crystal & theory & remark & segregation energy from its most stable site in bulk Au (negative if bound) [eV] \\
\hline
O in fcc Au: grain-boundary diffusion, Σ9 (221)[1$\bar{1}$0] symmetric tilt & DFT-r2SCAN & this method missed its lab check & -0.38 \\